| Crystal | Space group | System | Theory | WF [eV] |
|---|---|---|---|---|
| Ta4WMn (001) surface | P4/mmm, No. 123 | Ta-terminated, with Mn beneath | r2SCAN meta-GGA | 4.27 |
| NiPtSb4 (100) surface | P2/m, No. 10 | terminated by half a plane of Ni, with Sb beneath | r2SCAN meta-GGA | 4.53 |
| K2Hg7 (10-10) surface | P-3m1, No. 164 | terminated by half a plane of Hg, with 2 Hg beneath | r2SCAN meta-GGA | 3.44 |
| ScAg2In (100) surface | Fm-3m, No. 225 | terminated by half a plane of Ag, with ScIn beneath | r2SCAN meta-GGA | 4.12 |
| LaNiRhSbP (001) surface | P4/nmm, No. 129 | terminated by half a plane of La, with Sb beneath | r2SCAN meta-GGA | 2.42 |
| Ho2Cu2In | P4/mbm | (110) surface, ending in half a plane of Ho over 2 In | r2SCAN meta-GGA | 3.91 |
| Cu2AuGaTe4 (101) surface | I-42m, No. 121 | Au-terminated, with Te beneath | r2SCAN+rVV10 | 5.18 |
| La4Sn2O (103) surface | I4/mmm, No. 139 | La-terminated, with La and Sn beneath | r2SCAN meta-GGA | 2.40 |
| La3Au4Al2 | C2/m | (001) surface, ending in Au over Al | r2SCAN meta-GGA | 3.39 |
| Ag3PdF8 (10-11) surface | R-3m, No. 166 | F-terminated, with 2 Ag beneath | r2SCAN meta-GGA | 6.53 |
| Y3HfN4 (110) surface | Cmmm, No. 65 | terminated by half a plane of Y, with 2 N beneath | r2SCAN meta-GGA | 3.34 |
| Cu2Se3 (130) surface | Fdd2, No. 43 | Cu-terminated, with Se beneath | r2SCAN meta-GGA | 5.34 |
| VNiSi (001) surface | Pnma, No. 62 | V-terminated, with Si beneath | r2SCAN meta-GGA | 4.19 |
| La4PSe3 (010) surface | Cmmm, No. 65 | La2PSe-terminated, with La beneath | r2SCAN+rVV10 | 2.51 |
| ZrCr2 | I41/amd | (101) surface, ending in 3 Cr over Zr | r2SCAN meta-GGA | 4.25 |
| Fe2Al3 (101) surface | I4/mmm, No. 139 | Fe-terminated, with Fe beneath | r2SCAN meta-GGA | 4.32 |
| Ti3TaC4 | Cmmm | (110) surface, ending in half a plane of Ti over 2 C | r2SCAN meta-GGA | 2.82 |
| LuNi4Cd (110) surface | F-43m, No. 216 | terminated by 2 Ni, with LuNi2Cd beneath | r2SCAN meta-GGA | 4.11 |
| Ni3ZnB2 | C2/m | (100) surface, ending in Ni over B | r2SCAN meta-GGA | 4.56 |
| CaNiZnSi2 | I-4m2 | (112) surface, ending in Si over CaNiZn | r2SCAN meta-GGA | 4.23 |
| Sr6Nb7O21 (11-20) surface | R-3, No. 148 | terminated by 2 O, with SrNbO, 2 O and SrNb beneath | r2SCAN meta-GGA | 3.17 |
| MnPd4 (110) surface | I4/m, No. 87 | terminated by half a plane of Pd, with Pd, Pd and Pd beneath | r2SCAN meta-GGA | 4.74 |
| Ti3WIr2 (110) surface | Cmmm, No. 65 | Ir-terminated, with Ti and Ir beneath | r2SCAN meta-GGA | 4.13 |
| TiNbC2 (001) surface | P4/mmm, No. 123 | NbC-terminated, with TiC beneath | r2SCAN meta-GGA | 3.57 |
| ScNi2Ga (100) surface | Fm-3m, No. 225 | terminated by half a plane of Ni, with ScGa beneath | r2SCAN meta-GGA | 4.18 |
| ScTiFe4 (111) surface | F-43m, No. 216 | Sc-terminated, with 3 Fe beneath | r2SCAN meta-GGA | 2.53 |
| C15 HfCo2 | Fd-3m | (111) surface, ending in half a plane of Hf over 3 Co | r2SCAN meta-GGA | 3.44 |
| YRhB4 | Pbam | (100) surface, ending in B over B and YRhB | r2SCAN meta-GGA | 4.61 |
| Pr4Bi3 | I-43d | (100) surface, ending in 2 Pr over 2 Bi | r2SCAN+rVV10 | 2.91 |
| Zr8Co2IrCu | C222 | (010) surface, ending in 2 Zr over Co2IrCu | r2SCAN meta-GGA | 3.37 |
| Ca3Ni4In4 (100) surface | I-43m, No. 217 | terminated by 2 In, with 2 Ni beneath | r2SCAN meta-GGA | 4.15 |
| EuZnSi (10-10) surface | P63/mmc, No. 194 | ZnSi-terminated, with ZnSi beneath | r2SCAN meta-GGA | 4.50 |